Mo2SeS3, sheet, +1.6% biaxial strain in its plane by r2SCAN (remark: doubtful) => VBM depth below vacuum 5.73 eV
cobalt(II) iodide (CoI2), 2D sheet by rSCAN (remark: doubtful) => VBM depth below vacuum 6.02 eV
BiNbS2Se2, 2D sheet, +3% biaxial strain in its plane by revPBE (remark: doubtful) => VBM depth below vacuum 5.90 eV
BaPbSn2F8, 2D sheet by HSE06 => VBM depth below vacuum 6.78 eV
W2Se3Te, 2D sheet by PBEsol (remark: doubtful) => VBM depth below vacuum 4.75 eV
GeS, sheet, +1.2% biaxial strain in its plane by r2SCAN => VBM depth below vacuum 5.37 eV
GaSbSe2Te, sheet, +4.5% biaxial strain in its plane by rSCAN (remark: doubtful) => VBM depth below vacuum 5.93 eV
bismuth selenide (Bi2Se3), 2D sheet by HSE06@PBE => VBM depth below vacuum 6.30 eV
tungsten ditelluride (WTe2), 2D sheet, -1% biaxial strain in its plane by HSEsol (remark: doubtful: the step to a band edge, which was taken from another method's bands, may not hold here) => VBM depth below vacuum 5.07 eV
WRe2S3Se3, 2D sheet, -2% biaxial strain in its plane by HSE06@PBE (remark: doubtful) => VBM depth below vacuum 4.70 eV
Mo3S4Te2, 2D sheet, +0.8% uniaxial strain along a shortest lattice vector by PBE (remark: doubtful) => VBM depth below vacuum 4.80 eV
In2SeS, sheet by PBE (remark: doubtful) => VBM depth below vacuum 6.03 eV
Ge2SSe, 2D sheet by PBE => VBM depth below vacuum 4.96 eV
Sb2SeTe2, 2D sheet, +0.5% biaxial strain in its plane by HSE06@PBE (remark: doubtful: the step to a band edge, which was taken from another method's bands, may not hold here) => VBM depth below vacuum 5.80 eV
SnPtSe4, 2D sheet by SCAN => VBM depth below vacuum 5.80 eV
InSbSe3, 2D sheet, on the lattice of BiSbSe3 by HSE06@PBE (remark: doubtful) => VBM depth below vacuum 5.66 eV
GeSb2Se2Te2, 2D sheet by LDA (remark: doubtful) => VBM depth below vacuum 4.69 eV
InGaS2, 2D sheet by PBE (remark: doubtful) => VBM depth below vacuum 6.47 eV
SnGeSc4Se4Te4, 2D sheet by PBE (remark: doubtful) => VBM depth below vacuum 4.93 eV
germanium selenide (GeSe), 2D sheet, +1.6% biaxial strain in its plane by LDA => VBM depth below vacuum 4.65 eV
Sn2SSe, 2D sheet by HSE06@PBE => VBM depth below vacuum 4.56 eV
hafnium diselenide (HfSe2), 2D sheet by HSEsol => VBM depth below vacuum 6.00 eV
TiS2, sheet, on the lattice of TiSe2 by LDA => VBM depth below vacuum 6.15 eV
magnesium iodide (MgI2), 2D sheet, -1.6% uniaxial strain in its plane, at right angles to a shortest lattice vector by PBEsol => VBM depth below vacuum 6.28 eV